Calculated properties

| formula | space group | system | method | remark | result |
|---|---|---|---|---|---|
| V2P | Pnma | hafnium substituting for vanadium (13-fold site), 1 in 16 | rMS-RPBEl | - | density of states within about 0.4 eV of the Fermi energy 0.721 states/eV per atom |
| Ag3Sn | Cmcm | - | r2SCAN | doubtful | density of states within about 0.4 eV of the Fermi energy 0.289 states/eV per atom |
| Ni12P5 | P-1 | - | BEEF-vdW | - | density of states within about 0.4 eV of the Fermi energy 0.550 states/eV per atom |
| β-W | - | - | r2SCAN+SOC | - | density of states within about 0.4 eV of the Fermi energy 0.360 states/eV per atom |
| LuAuAl | P31m | neutral aluminum self-interstitial, 27-atom cell | TM | - | density of states within about 0.4 eV of the Fermi energy 0.354 states/eV per atom |
| MgRh2PtB | P4/mmm | neutral boron monovacancy, 30-atom cell | optB88-vdW | - | density of states within about 0.4 eV of the Fermi energy 0.810 states/eV per atom |
| Sc3Ga | Pm-3m | - | r2SCAN | - | density of states within about 0.4 eV of the Fermi energy 1.339 states/eV per atom |
| CdO | Fm-3m | Lu substituting for Cd, 25% Lu | HSE06 | - | density of states within about 0.4 eV of the Fermi energy 0.083 states/eV per atom |
| La3Ti4O12 | Amm2 | neutral lanthanum monovacancy (site 1 of 3), 38-atom cell | r2SCAN+D3(BJ) | - | density of states within about 0.4 eV of the Fermi energy 0.389 states/eV per atom |
| TiCr2 | Fd-3m | copper substituting for chromium, 1 in 16 | HSE06 | - | density of states within about 0.4 eV of the Fermi energy 0.534 states/eV per atom |
| Hf3Co2Zn3 | P31m | - | r2SCAN | - | density of states within about 0.4 eV of the Fermi energy 0.639 states/eV per atom |
| Ti2AlC MAX phase | P6_3/mmc | - | r2SCAN+SOC | - | density of states within about 0.4 eV of the Fermi energy 0.368 states/eV per atom |
| La3Ru2Sn7 | P2/m | neutral lanthanum monovacancy (next to 4 Ru and 10 Sn), 24-atom cell | optB88-vdW | - | density of states within about 0.4 eV of the Fermi energy 0.580 states/eV per atom |
| Co2PtNi3 | Amm2 | neutral nickel monovacancy (next to 4 Co, 6 Ni and 2 Pt), 36-atom cell | r2SCAN | - | density of states within about 0.4 eV of the Fermi energy 1.010 states/eV per atom; spin polarization near the Fermi level -70.96 %; M_tot per cell 38.28 μ_B; largest single-site spin moment (m_max) 2.092 μ_B |
| MgB | R-3m | - | v2-sregTM | - | density of states within about 0.4 eV of the Fermi energy 0.223 states/eV per atom |
| Au3Ag2Sn2 | C2/m | cadmium substituting for silver, 1 in 8 | PBEsol | - | density of states within about 0.4 eV of the Fermi energy 0.315 states/eV per atom |